Computed values

GB diffusion of Re in the Σ5 (210)[001] symmetric tilt GB of fcc Rh / RPBE (remark: the same calculation in r2SCAN missed its lab check) / excess energy of Re on a substitutional site over the most favorable Re configuration there: 0.00 eV / ΔE(Re_Rh–V_Rh) vs. the lowest-energy Re configuration there: 0.99 eV / relative energy of the Re interstitial or interstitialcy, referenced to the most stable Re state there: 1.09 eV